First-principles data

Crystal; Symmetry; System; Method; Remark; Result
GaAlO3; Pna21; holes; HSE06+SOC; The holes are so heavy that they may hop rather than move in bands, which the calculation assumes; "maximum S²σ/τ at 600 K 12 ×10¹⁰ W/(m K² s); maximum S²σ/τ at 900 K 12 ×10¹⁰ W/(m K² s)"
Cs2S; Pnma; electrons; HSE06+SOC; -; "maximum S²σ/τ at room temperature 2.6 ×10¹⁰ W/(m K² s); maximum S²σ/τ at 600 K 9.1 ×10¹⁰ W/(m K² s); maximum S²σ/τ at 900 K 17 ×10¹⁰ W/(m K² s)"
WMoS4; P-3m1; electrons; r2SCAN+SOC; The undoped crystal's own electrons and holes change the coefficient by 10 μV/K or more up to 10¹⁸ per cm³ at 900 K, and the second set's often at heavier doping and lower temperature too. Those values hang on the gap, and on giving electrons and holes the same relaxation time. r2SCAN usually makes a gap too narrow. HSE06 gives these bands a gap of 1.33 eV; "maximum S²σ/τ at room temperature 19 ×10¹⁰ W/(m K² s); maximum S²σ/τ at 600 K 40 ×10¹⁰ W/(m K² s); maximum S²σ/τ at 900 K 58 ×10¹⁰ W/(m K² s)"
Ag2HgSnSe2S2; Fmm2; p-type transport; HSE06+SOC; -; max. power factor/τ (Seebeck magnitude ≥ 100 μV/K, T = 300 K) 6.3 ×10¹⁰ W/(m K² s)